| crystal | symmetry | system | method | remark | result | measured |
|---|---|---|---|---|---|---|
| monoclinic Gd<sub>2</sub>SrSi<sub>2</sub>Se<sub>8</sub> | Cc, no. 9 | - | PBE+U | - | largest spin moment on one atom 6.880 μB | - |
| monoclinic MnCdSe<sub>2</sub> | Cm, no. 8 | +1.6% isotropic strain within the (010) plane | LAK | - | largest spin moment on one atom 4.367 μB | - |
| rhombohedral IrLiF<sub>6</sub> | R-3, no. 148 | - | PBEsol | doubtful | largest spin moment on one atom 1.219 μB | - |
| orthorhombic RhNiRbF<sub>6</sub> | Imma, no. 74 | - | r²SCAN | - | largest spin moment on one atom 1.740 μB | - |
| orthorhombic SnMnCaO<sub>4</sub> | Imma, no. 74 | +2% uniaxial deformation along [100] | PBE | - | largest spin moment on one atom 4.434 μB; energy relative to the unstrained cell 2.155 meV/atom; uniaxial stress, positive in tension 2.497 GPa | - |
| tetragonal MnP<sub>2</sub>F<sub>12</sub> | I-42d, no. 122 | - | PBE+U | - | largest spin moment on one atom 4.710 μB | - |
| tetragonal CoLiCsF<sub>4</sub> | P4/mmm, no. 123 | - | HSE03 | - | largest spin moment on one atom 2.589 μB | - |
| CeB6 | Pm-3m | +0.5% uniaxial strain along [111] | LDA | - | largest spin moment on one atom 0.582 μB | unstrained CeB6 (CaB6 type, Pm-3m): ordered moment 0.7 μB (for Ce, 1.3 K) |
| CrNbO4 | I-4m2 | - | PBEsol | - | largest spin moment on one atom 2.359 μB | - |
| orthorhombic VTi<sub>2</sub>HfS<sub>8</sub> | Pmmm, no. 47 | - | HSE06 | - | largest spin moment on one atom 1.433 μB | - |
| CrRuO4 | Pc | - | PBE+U | - | largest spin moment on one atom 2.870 μB | - |
| monoclinic FeMnHgO<sub>4</sub> | Pc, no. 7 | - | PBE+U | - | largest spin moment on one atom 4.260 μB | - |
| Mg8Mn2Zn3C4 | Cmmm | - | PBE | - | largest spin moment on one atom 2.460 μB | - |
| orthorhombic Ti<sub>2</sub>CoCs<sub>2</sub>O<sub>6</sub> | C222<sub>1</sub>, no. 20 | - | PBE+U | - | largest spin moment on one atom 2.670 μB | - |
| rhombohedral V<sub>2</sub>Mn<sub>2</sub>BaO<sub>8</sub> | R-3, no. 148 | - | PBE+U | - | largest spin moment on one atom 4.570 μB | - |
| tetragonal Ti<sub>2</sub>Gd<sub>2</sub>O<sub>5</sub>Te<sub>2</sub> | I4/mmm, no. 139 | - | PBE+U | - | largest spin moment on one atom 6.860 μB | - |